compound & space group & system & theory & result \\
\hline
Ti2VC3 & Immm & - & anisotropic Eliashberg theory in r2SCAN & superconducting temperature by anisotropic Eliashberg theory in r2SCAN, with any correction for spin-orbit coupling 4.9 K \\
BaNi$_{2}$As$_{2}$O$_{8}$ & R-3 & temperature: 300 & Boltzmann equation in the hybrid HSE06 & mean width of the phonons, as a share of their frequency, at 300 K by the Boltzmann equation in HSE06 3.09 %; share of the lattice thermal conductivity that is tunnelling between modes at 300 K by the Boltzmann equation in HSE06 13.50 % \\
ReNbTaB$_{4}$ & Imm2 & - & r2SCAN & shear modulus 184 GPa; Young's modulus 460 GPa \\
InCo & P6/mmm & - & r2SCAN & volume 18 Å³/atom \\
tetragonal HfSrO$_{3}$ & I4/mcm & (100) surface plane & r2SCAN & surface energy 1.4 J/m2 \\
PbTaS2 & P-6m2 & - & r2SCAN & volume 21 Å³/atom \\
RaB$_{6}$ & Pm-3m & - & r2SCAN & lattice thermal conductivity in its best direction at 300 K by the Boltzmann equation in r2SCAN 46.64 W/(m K); rise in the lattice thermal conductivity in r2SCAN at 300 K with one isotope of each element 11.1 % \\
Hf$_{3}$SiC$_{2}$ & P6$_{3}$/mmc & start: PBEsol & G₀W₀@PBEsol & lifetime of electrons at 2 eV by G0W0 from PBEsol 10.6 fs; inelastic mean free path of electrons at 2 eV by G0W0 from PBEsol 5.0 nm; lifetime of holes at 2 eV by G0W0 from PBEsol 15.9 fs; inelastic mean free path of holes at 2 eV by G0W0 from PBEsol 5.2 nm; inelastic mean free path of electrons at 5 eV by G0W0 from PBEsol 1.1 nm \\
Bi$_{3}$PbIn$_{4}$ & I4/mcm & - & r2SCAN & bulk modulus 42 GPa \\
MgMoN2 & P63/mmc & temperature: 300, grain: 20, mass of: Mg, mass: 47.9 & Boltzmann equation in r2SCAN, with Mg's mass set to 47.9 & share of the lattice thermal conductivity that is tunnelling between modes at 300 K by the Boltzmann equation in r2SCAN, with one element's mass changed 0.22 %; share of the heat-carrying phonons' scattering that is by four-phonon collisions at 300 K by the Boltzmann equation in r2SCAN, with one element's mass changed 5.9 %; free path beyond which half of the heat is carried at 300 K by the Boltzmann equation in r2SCAN, with one element's mass changed 84.0 nm; lattice thermal conductivity along a at 300 K by the Boltzmann equation in r2SCAN, with one element's mass changed 62.20 W/(m K); lattice thermal conductivity along b at 300 K by the Boltzmann equation in r2SCAN, with one element's mass changed 62.20 W/(m K); lattice thermal conductivity along c at 300 K by the Boltzmann equation in r2SCAN, with one element's mass changed 38.63 W/(m K) \\
CsBiO2 & C2/c & - & DD-RSH-CAM with spin-orbit coupling & calculated band gap 4.6 eV \\
MgGd$_{2}$O$_{4}$ & Pnma & - & r2SCAN & density 7.16 g/cm³; energy above competing phases 223 meV/atom; cohesive energy 6.30 eV/atom \\
Ga$_{2}$CaO$_{4}$ & P2$_{1}$ & gap: G0W0 & the Bethe-Salpeter equation (on r2SCAN's bands, from G0W0's gap) & calculated photon energy of the first bright exciton (counted from G0W0's gap) 5.23 eV \\
Al$_{4}$CdAs$_{4}$Se & Imm2 & temperature: 300 & Boltzmann equation in r2SCAN & mean lattice thermal conductivity in r2SCAN at 300 K 12.8 W/(m K); lattice thermal conductivity in its worst direction at 300 K by the Boltzmann equation in r2SCAN 8.23 W/(m K); ratio of the best direction's lattice thermal conductivity to the worst's at 300 K by the Boltzmann equation in r2SCAN 2.11; mean width of the phonons, as a share of their frequency, at 300 K by the Boltzmann equation in r2SCAN 0.59 %; share of the lattice thermal conductivity that is tunnelling between modes at 300 K by the Boltzmann equation in r2SCAN 0.86 % \\
Zr$_{12}$Li$_{2}$O$_{25}$ & P1 & - & HSE06 & static permittivity 13 \\
SnAu$_{2}$F$_{8}$ & P-1 & temperature: 300 & HSE06+D3 & lattice thermal conductivity in its best direction at 300 K by the Boltzmann equation in HSE06 1.91 W/(m K); mean lattice thermal conductivity with one isotope of each element at 300 K by the Boltzmann equation in HSE06 1.41 W/(m K); share of the heat-carrying phonons' scattering that is by four-phonon collisions at 300 K by the Boltzmann equation in HSE06 32.3 %; free path beyond which half of the heat is carried at 300 K by the Boltzmann equation in HSE06 6.9 nm; lattice thermal conductivity along a at 300 K by the Boltzmann equation in HSE06 1.74 W/(m K); lattice thermal conductivity along b at 300 K by the Boltzmann equation in HSE06 1.02 W/(m K) \\